{"compound": "polar orthorhombic (Pca21) ZrO2 with Y on 6.25% of the cation sites and V on 6.25% of the cation sites", "system": "stress-free, one quasi-random Zr28Y2V2O64 cell", "method": "HSE06 hybrid DFT", "remark": "not checked against measurements; the polar phase is strongly distorted", "unit-cell dimension a [Å]": 5.323, "b-axis lattice parameter [Å]": 5.065, "c [Å]": 5.092}
{"compound": "ZB AlN:Mg (Mg on 6.25% of cation sites, compensating V_N on 2.08% of N sites)", "system": "zero pressure, one Al₄₅Mg₃N₄₇ SQS", "method": "r²SCAN+rVV10", "remark": "not checked against measurements", "unit-cell dimension a [Å]": 4.393}
{"compound": "rocksalt-structured GaN with 6.25% of its cation sites taken by Mg and 2.08% by W", "system": "zero pressure, one Ga₄₄Mg₃WN₄₈ SQS", "method": "DFT-LDA", "remark": "not checked against measurements", "unit-cell dimension a [Å]": 4.195}
{"compound": "perovskite-type BaZrO₃ incorporating 1 Al on the Zr sublattice and 1 H in the interstices per 8 formula units", "system": "most stable configuration found, fully relaxed, P1 symmetry, pseudocubic a ≤ b ≤ c", "method": "GGA-PBEsol", "remark": "not checked against measurements", "length of lattice vector a [Å]": 4.138, "unit cell parameter b [Å]": 4.162, "lattice constant c [Å]": 4.163, "V/f.u. [Å^3]": 71.70, "average cation–anion–cation bond angle between linked octahedra [degrees]": 172.8, "greatest deviation of any interaxial angle from 90° [degrees]": 0.5}
{"compound": "Be-Sn codoped zincblende AlN with 4.17% and 4.17% of the cations replaced, respectively", "system": "zero pressure, one Al₄₄Be₂Sn₂N₄₈ SQS", "method": "DFT-LDA", "remark": "not checked against measurements", "unit-cell dimension a [Å]": 4.351}
{"compound": "Ru", "space_group": "Fm-3m", "system": "under a constant hydrostatic pressure of 4 GPa", "method": "RPBE", "length of lattice vector a [Å]": 3.812}
{"compound": "w-Zn₀.₆₇Mg₀.₃₃O:Sr with Sr at 16.7% of cation sites", "system": "zero pressure, one Zn₂₄Mg₁₆Sr₈O₄₈ SQS", "method": "DFT-LDA", "remark": "not checked against measurements", "unit-cell dimension a [Å]": 3.327, "c [Å]": 5.190}
{"compound": "La- and P-codoped o-Hf₀.₅Zr₀.₅O₂ (Pca2₁), La at 3.12% and P at 3.12% of the cation sublattice", "system": "zero pressure, one Hf₁₅Zr₁₅LaPO₆₄ SQS", "method": "r2SCAN meta-GGA", "remark": "not checked against measurements", "unit-cell dimension a [Å]": 5.291, "b-axis lattice parameter [Å]": 5.066, "c [Å]": 5.116}
{"compound": "TiO₂:In,Sb (rutile, 1 In_Ti + 1 Sb_Ti in 16 f.u.)", "system": "most stable ordering identified (P1), optimized at zero stress, undistorted rutile axes labeled so that a ≤ b", "method": "r²SCAN+rVV10", "remark": "not checked against measurements; the rutile cell can't hold a distortion that may lower it", "length of lattice vector a [Å]": 4.611, "unit cell parameter b [Å]": 4.612, "lattice constant c [Å]": 2.985, "V/f.u. [Å^3]": 31.74}
{"compound": "zinc blende GaN with Mg on 4.17% of the cation sites and Ge on 4.17% of the cation sites", "system": "stress-free, one quasi-random Ga44Mg2Ge2N48 cell", "method": "DFT-LDA", "remark": "not checked against measurements", "unit-cell dimension a [Å]": 4.463}
{"compound": "Be-Si codoped zincblende AlN with 8.33% and 8.33% of the cations replaced, respectively", "system": "zero pressure, one Al₄₀Be₄Si₄N₄₈ SQS", "method": "r²SCAN+rVV10", "remark": "not checked against measurements", "unit-cell dimension a [Å]": 4.319}
{"compound": "w-ZnO:Co with Co at 16.7% of cation sites", "system": "zero pressure, one Zn₄₀Co₈O₄₈ SQS", "method": "r²SCAN+rVV10", "remark": "not checked against measurements", "unit-cell dimension a [Å]": 3.226, "c [Å]": 5.196}